Crystal & Space group & Case & Theory & Remark & Result \\
\hline
HfO₂ & Pca2₁ & carbon–magnesium complex (C_O–Mg_Hf), charge +1, spin 1/2, on the O site with 3 Hf at a mean 2.10 Å, about C1 symmetry, nucleus: O with 1 C at 1.39 Å, 1 Mg at 2.13 Å and 2 Hf at 2.29 to 2.64 Å, 1.39 Å from the atom with the most spin & HSE06 hybrid DFT & the electron may be partly the host's own & ¹⁷O isotropic hyperfine coupling constant -18.9 MHz; uniaxial hyperfine constant b of the oxygen-17 nucleus (A∥ = a + 2b) -20.3 MHz; ¹⁷O quadrupolar coupling constant CQ -7.51 MHz; η 0.26; local spin population from Voronoi analysis 0.113 electrons; PAW-sphere s spin population of the atom 0.003 electrons \\
m-ZrO₂ & - & aluminum–germanium complex (Al_Zr–Ge_Zr), charge 0, spin 1/2, about C1 symmetry, nucleus: O with 1 Ge at 1.80 Å and 2 Zr at 2.26 to 2.32 Å, 2.45 Å from the atom with the most spin & r2SCAN on HSE06 geometries & a lower, rearranged state exists; in a test radical the isotropic part was over 25% off the all-electron value & ¹⁷O isotropic hyperfine coupling constant -33.8 MHz; uniaxial hyperfine constant b of the oxygen-17 nucleus (A∥ = a + 2b) -23.5 MHz \\
HfZrO4 & Pc & W on Hf's site next to interstitial H, polar orthorhombic phase, Hf and Zr in alternate (001) planes, charge +1, spin 1, about C1 symmetry, nucleus: O with 1 W at 2.07 Å, 2 Zr at 2.14 to 2.26 Å and 1 Hf at 2.24 Å, 2.07 Å from the atom with the most spin & HSE06 hybrid DFT & - & ¹⁷O isotropic hyperfine coupling constant 0.23 MHz; uniaxial hyperfine constant b of the oxygen-17 nucleus (A∥ = a + 2b) 2.83 MHz; ¹⁷O quadrupolar coupling constant CQ -2.49 MHz; η 0.45; local spin population from Voronoi analysis 0.065 electrons; local p-channel spin population (PAW-sphere projection) 0.019 electrons \\
α-Al₂O₃ & - & fluorine–gallium complex (F_O–Ga_Al), charge 0, spin 1/2, about C1 symmetry, nucleus: O with 3 Al at 1.82 to 1.92 Å and 1 Ga at 1.94 Å, 1.94 Å from the atom with the most spin & HSE06 hybrid DFT & this charge is never the stable one & ¹⁷O isotropic hyperfine coupling constant -119 MHz; uniaxial hyperfine constant b of the oxygen-17 nucleus (A∥ = a + 2b) -14.5 MHz; ¹⁷O quadrupolar coupling constant CQ 2.06 MHz; η 0.82; local spin population from Voronoi analysis 0.093 electrons; PAW-sphere s spin population of the atom 0.013 electrons \\
β-Ga2O3 & C2/m & Be on Ga's site next to S on O's site, charge 0, spin 1/2, on the Ga site with 4 O at a mean 1.84 Å and the O site with 3 Ga at a mean 1.91 Å, about Cs symmetry, nucleus: O with 4 Ga at 1.87 to 2.09 Å, 2.99 Å from the atom with the most spin, mean of 2 alike & PBEsol on HSE06 geometries & this charge is never the stable one & ¹⁷O isotropic hyperfine coupling constant -2.35 MHz; uniaxial hyperfine constant b of the oxygen-17 nucleus (A∥ = a + 2b) -3.44 MHz; ¹⁷O quadrupolar coupling constant CQ -2.53 MHz; local spin population from Voronoi analysis 0.021 electrons \\
α-quartz SiO₂ & P3₂21 & cadmium at the silicon position (Cd_Si), charge +1, spin 3/2, about C1 symmetry, nucleus: O with 1 Si at 1.67 Å, with the most spin & HSE06 hybrid DFT & a lower, rearranged state exists & ¹⁷O isotropic hyperfine coupling constant -23.1 MHz; uniaxial hyperfine constant b of the oxygen-17 nucleus (A∥ = a + 2b) -43.0 MHz; ¹⁷O quadrupolar coupling constant CQ -14.5 MHz; η 0.54; local spin population from Voronoi analysis 0.944 electrons; PAW-sphere s spin population of the atom 0.015 electrons \\